Calculated properties

Within r2SCAN on r2SCAN+rVV10 geometries, a free-standing (111) film of 8 cation layers cut from non-polar orthorhombic (Pbcn) Hf0.5Zr0.5O2 (indexed on a 4.9 × 5.7 × 5.2 Å cell, Hf and Zr in alternate planes, bare) (remark: not checked against measurements; it may have no barrier to the lower form; only metastable) is found to have a surface energy (mean of both faces) of 1.40 J/m², an energy relative to the bulk monoclinic (P21/c) phase of 371.7 meV per cation and a magnitude of the difference between its faces' vacuum levels of 0.25 eV.
Within RPBE on rescaled PBEsol geometries, the (433) surface of W (Im-3m) (unreconstructed, vicinal to (211)) (remark: not checked against measurements) is found to have a surface energy of 3.41 J/m². Experiment gives W (Im-3m) a mean surface energy of 2.8 J/m² (solid-vapor surface).